| crystal | symmetry | system | theory | remark | result |
|---|---|---|---|---|---|
| monoclinic BaTa3O8 | C2/m, #12 | - | r²SCAN | - | density of states within about 0.4 eV of the Fermi energy 0.362 states/eV per atom |
| orthorhombic Mn3Co4Al | Cmmm, #65 | - | GGA-PBEsol | - | magnetic moment 1.5 μB/atom |
| trigonal GaAl3SbAs3 | P3m1, #156 | - | GGA-PBEsol | - | V/N 24 Å³/atom |
| monoclinic YCuGeS3 | P21/m, #11 | - | PET-MAD-S 1.6 (machine-learned potential) | - | formation energy per atom -1.2 eV per atom |
| monoclinic C5FeO5 | C2/c, #15 | - | r2SCAN+rVV10 | - | me* 3.72 m_e |
| monoclinic C20H12I2N4O4 | Cc, #9 | - | r2SCAN+D3(BJ) | - | formation energy per atom -0.1 eV per atom |
| orthorhombic Cu2PbS2Te | Imm2, #44 | at 0.5 GPa | GGA-PBEsol | - | density of states within about 0.2 eV of the Fermi energy 0.725 states/eV per atom |
| monoclinic BaHfSb2O8 | C2/m, #12 | - | r²SCAN | doubtful | directional harmonic mean hole mass ⟨1/mh*⟩⁻¹ 3.350 m_e |
| orthorhombic Ta3Hf2W3 | Immm, #71 | - | r²SCAN | - | theoretical energy band gap 0.0 eV |
| orthorhombic GeSnSSe | Pmm2, #25 | - | r2SCAN+rVV10 | doubtful | directional harmonic mean hole mass ⟨1/mh*⟩⁻¹ 0.166 m_e |
| orthorhombic MoCo5 | Cmmm, #65 | - | GGA-PBEsol | - | magnetic moment 0.7 μB/atom |
| trigonal Y2S3 (yttrium sesquisulfide) | P-3m1, #164 | - | LDA+SOC | - | arithmetic mean of the Voigt and Reuss shear moduli 20.38 GPa; Hill Young's modulus EH 56.19 GPa; elastic stiffness coefficient c11 105.8 GPa; elastic stiffness coefficient c12 71.80 GPa; elastic stiffness coefficient c13 63.63 GPa |
| trigonal Ga3AlSe2S2 | P3m1, #156 | +1.2% uniaxial strain along [1-100] | HSE06+D3 | - | average Poisson strain -0.228 % |
| UBi2O6 | P-3m1 | +0.5% biaxial strain in the (0001) plane | r²SCAN | - | a 3.920 Å; c-axis lattice parameter 9.437 Å; mass density 9.941 g/cm³; average distance from each atom to its closest neighbor 2.201 Å; minimum first-shell distance around U 1.984 Å; maximum first-shell bond length around uranium 1.984 Å |
| trigonal PtSSe | P3m1, #156 | - | rev-vdW-DF2 | - | density of states within about 0.4 eV of the Fermi energy 0.262 states/eV per atom |
| tetragonal Ta5W4Al | P4/mmm, #123 | - | HSE | - | V/N 17 Å³/atom |